Simulation summary

clean NiSi(010) (Pnma setting, b the shortest axis), surface Ni atom (bonded to 4 Si, and to In of the adsorbate; 0.1 Å below the adsorbate-free surface's top heavy atom; one of 2 alike) beside reacted InMe3 (split into CH3In (on Ni and Si) and 2 × CH3 (on Si)), surface coverage 0.89 nm⁻²
functional: PBEsol ΔSCF on r²SCAN+rVV10 geometries
remark: its lab check passed, but had no case like this; the thin slab distorts; the surface is metastable, as it has a lower form; other products may be lower
core-level Ni 2p3/2 binding-energy shift (relative to the substrate's own line): -0.82 eV